First-principles data

[GFN1-xTB (tight binding)] GaAl6P7 (space group R3m), +1% uniaxial strain along [1-100]: energy relative to the unstrained cell = 0.665 meV/atom, uniaxial stress, positive in tension = 0.989 GPa
[GGA-PBE] Pb4S2SeTe (space group P2/m), -0.5% biaxial strain in the (001) plane: volume = 29.7 Å³/atom